Computed values

amorphous W62B38 by r2SCAN meta-GGA (remark: a learned potential made the glass) → harmonic heat capacity at 500 K 0.194 J g⁻¹ K⁻¹, harmonic heat capacity at 600 K 0.198 J g⁻¹ K⁻¹
amorphous Pb36La14Te50 oxide by r²SCAN+rVV10 (remark: a learned potential made the glass) → harmonic heat capacity at 100 K 0.166 J g⁻¹ K⁻¹, harmonic heat capacity at 150 K 0.213 J g⁻¹ K⁻¹, harmonic heat capacity at 200 K 0.246 J g⁻¹ K⁻¹, harmonic heat capacity at 250 K 0.270 J g⁻¹ K⁻¹, harmonic heat capacity at 300 K 0.288 J g⁻¹ K⁻¹, harmonic heat capacity at 400 K 0.310 J g⁻¹ K⁻¹
non-crystalline Si16.4Ca10B7.6Al6O54.1N6 by r²SCAN+rVV10 (remark: a learned potential made the glass) → harmonic heat capacity at 500 K 0.971 J g⁻¹ K⁻¹, harmonic heat capacity at 600 K 1.03 J g⁻¹ K⁻¹
non-crystalline Hf14Al7.5La7.2Ti7.2O64.2 by r²SCAN+rVV10 (remark: a learned potential made the glass) → harmonic heat capacity at 500 K 0.437 J g⁻¹ K⁻¹, harmonic heat capacity at 600 K 0.453 J g⁻¹ K⁻¹
non-crystalline germanium-antimony-tellurium-selenium (23 at.% Ge, 18 at.% Sb, 48 at.% Te and 11 at.% Se) by r²SCAN+rVV10 (remark: a learned potential made the glass) → harmonic heat capacity at 100 K 0.184 J g⁻¹ K⁻¹, harmonic heat capacity at 150 K 0.206 J g⁻¹ K⁻¹, harmonic heat capacity at 200 K 0.216 J g⁻¹ K⁻¹, harmonic heat capacity at 250 K 0.220 J g⁻¹ K⁻¹, harmonic heat capacity at 300 K 0.223 J g⁻¹ K⁻¹, harmonic heat capacity at 400 K 0.226 J g⁻¹ K⁻¹
non-crystalline silicon-arsenic-tellurium-sulfur (6 at.% Si, 27 at.% As, 49 at.% Te and 18 at.% S) by r²SCAN+rVV10 (remark: a learned potential made the glass) → harmonic heat capacity at 500 K 0.270 J g⁻¹ K⁻¹, harmonic heat capacity at 600 K 0.272 J g⁻¹ K⁻¹
non-crystalline phosphorus-tellurium-selenium (10 at.% P, 64 at.% Te and 26 at.% Se) by r²SCAN+rVV10 (remark: a learned potential made the glass) → harmonic heat capacity at 500 K 0.233 J g⁻¹ K⁻¹, harmonic heat capacity at 600 K 0.234 J g⁻¹ K⁻¹
non-crystalline Si21.1Al12Sr3.3O63.6 by r²SCAN+rVV10 (remark: a learned potential made the glass) → harmonic heat capacity at 100 K 0.253 J g⁻¹ K⁻¹, harmonic heat capacity at 150 K 0.396 J g⁻¹ K⁻¹, harmonic heat capacity at 200 K 0.517 J g⁻¹ K⁻¹, harmonic heat capacity at 250 K 0.617 J g⁻¹ K⁻¹, harmonic heat capacity at 300 K 0.700 J g⁻¹ K⁻¹, harmonic heat capacity at 400 K 0.823 J g⁻¹ K⁻¹
non-crystalline Sn25.7Zr7.7O66.7 by r²SCAN+rVV10 (remark: a learned potential made the glass) → harmonic heat capacity at 500 K 0.462 J g⁻¹ K⁻¹, harmonic heat capacity at 600 K 0.478 J g⁻¹ K⁻¹
amorphous Si36H27B21N16 at 2.011 g/cm³ by r²SCAN+rVV10 (remark: a learned potential made the glass) → harmonic heat capacity at 500 K 1.20 J g⁻¹ K⁻¹, harmonic heat capacity at 600 K 1.29 J g⁻¹ K⁻¹
non-crystalline Zn13.2Al12.8In11.1Ga5.5O57.4 by r²SCAN+rVV10 (remark: a learned potential made the glass) → harmonic heat capacity at 500 K 0.583 J g⁻¹ K⁻¹, harmonic heat capacity at 600 K 0.604 J g⁻¹ K⁻¹
non-crystalline germanium-antimony-tellurium (32 at.% Ge, 34 at.% Sb and 34 at.% Te) by r²SCAN+rVV10 (remark: a learned potential made the glass) → harmonic heat capacity at 100 K 0.181 J g⁻¹ K⁻¹, harmonic heat capacity at 150 K 0.205 J g⁻¹ K⁻¹, harmonic heat capacity at 200 K 0.215 J g⁻¹ K⁻¹, harmonic heat capacity at 250 K 0.221 J g⁻¹ K⁻¹, harmonic heat capacity at 300 K 0.224 J g⁻¹ K⁻¹, harmonic heat capacity at 400 K 0.227 J g⁻¹ K⁻¹
non-crystalline In29.8Zn7Al4.6O58.6 by r²SCAN+rVV10 (remark: a learned potential made the glass) → harmonic heat capacity at 500 K 0.457 J g⁻¹ K⁻¹, harmonic heat capacity at 600 K 0.471 J g⁻¹ K⁻¹
non-crystalline Ta21.7Ti5.1Si3O70.3 by r²SCAN+rVV10 (remark: a learned potential made the glass) → harmonic heat capacity at 100 K 0.138 J g⁻¹ K⁻¹, harmonic heat capacity at 150 K 0.207 J g⁻¹ K⁻¹, harmonic heat capacity at 200 K 0.260 J g⁻¹ K⁻¹, harmonic heat capacity at 250 K 0.302 J g⁻¹ K⁻¹, harmonic heat capacity at 300 K 0.334 J g⁻¹ K⁻¹, harmonic heat capacity at 400 K 0.376 J g⁻¹ K⁻¹
non-crystalline In33Sn5.8O61.2 by r²SCAN+rVV10 (remark: a learned potential made the glass) → harmonic heat capacity at 500 K 0.416 J g⁻¹ K⁻¹, harmonic heat capacity at 600 K 0.428 J g⁻¹ K⁻¹
amorphous Fe67B20W8Zr5 by r2SCAN meta-GGA (remark: a learned potential made the glass) → harmonic heat capacity at 100 K 0.192 J g⁻¹ K⁻¹, harmonic heat capacity at 150 K 0.270 J g⁻¹ K⁻¹, harmonic heat capacity at 200 K 0.317 J g⁻¹ K⁻¹, harmonic heat capacity at 250 K 0.346 J g⁻¹ K⁻¹, harmonic heat capacity at 300 K 0.365 J g⁻¹ K⁻¹, harmonic heat capacity at 400 K 0.388 J g⁻¹ K⁻¹
amorphous Ta65Al27Hf8 oxide by r²SCAN+rVV10 (remark: a learned potential made the glass) → harmonic heat capacity at 100 K 0.133 J g⁻¹ K⁻¹, harmonic heat capacity at 150 K 0.200 J g⁻¹ K⁻¹, harmonic heat capacity at 200 K 0.253 J g⁻¹ K⁻¹, harmonic heat capacity at 250 K 0.295 J g⁻¹ K⁻¹, harmonic heat capacity at 300 K 0.327 J g⁻¹ K⁻¹, harmonic heat capacity at 400 K 0.370 J g⁻¹ K⁻¹
non-crystalline tin-tellurium (11 at.% Sn and 89 at.% Te) by r²SCAN+rVV10 (remark: a learned potential made the glass) → harmonic heat capacity at 500 K 0.196 J g⁻¹ K⁻¹, harmonic heat capacity at 600 K 0.196 J g⁻¹ K⁻¹
non-crystalline Zr28.4Ba9.5O54.1N8.1 by r²SCAN+rVV10 (remark: a learned potential made the glass) → harmonic heat capacity at 500 K 0.465 J g⁻¹ K⁻¹, harmonic heat capacity at 600 K 0.479 J g⁻¹ K⁻¹
amorphous iron-phosphorus (88 at.% Fe and 12 at.% P) by r2SCAN meta-GGA (remark: a learned potential made the glass; some cells are partly ordered) → harmonic heat capacity at 100 K 0.247 J g⁻¹ K⁻¹, harmonic heat capacity at 150 K 0.338 J g⁻¹ K⁻¹, harmonic heat capacity at 200 K 0.386 J g⁻¹ K⁻¹, harmonic heat capacity at 250 K 0.413 J g⁻¹ K⁻¹, harmonic heat capacity at 300 K 0.429 J g⁻¹ K⁻¹, harmonic heat capacity at 400 K 0.446 J g⁻¹ K⁻¹
non-crystalline silver-arsenic-sulfur (11 at.% Ag, 31 at.% As and 58 at.% S) by r²SCAN+rVV10 (remark: a learned potential made the glass) → harmonic heat capacity at 100 K 0.272 J g⁻¹ K⁻¹, harmonic heat capacity at 150 K 0.344 J g⁻¹ K⁻¹, harmonic heat capacity at 200 K 0.385 J g⁻¹ K⁻¹, harmonic heat capacity at 250 K 0.409 J g⁻¹ K⁻¹, harmonic heat capacity at 300 K 0.424 J g⁻¹ K⁻¹, harmonic heat capacity at 400 K 0.441 J g⁻¹ K⁻¹
non-crystalline Al20.6Hf9.5La8O61.9 by r²SCAN+rVV10 (remark: a learned potential made the glass) → harmonic heat capacity at 500 K 0.498 J g⁻¹ K⁻¹, harmonic heat capacity at 600 K 0.518 J g⁻¹ K⁻¹
amorphous B78Si13H9 at 1.985 g/cm³ by r²SCAN+rVV10 (remark: a learned potential made the glass) → harmonic heat capacity at 500 K 1.54 J g⁻¹ K⁻¹, harmonic heat capacity at 600 K 1.66 J g⁻¹ K⁻¹
non-crystalline molybdenum-titanium-nitrogen (47 at.% Mo, 20 at.% Ti and 33 at.% N) by r2SCAN meta-GGA (remark: a learned potential made the glass) → harmonic heat capacity at 500 K 0.389 J g⁻¹ K⁻¹, harmonic heat capacity at 600 K 0.398 J g⁻¹ K⁻¹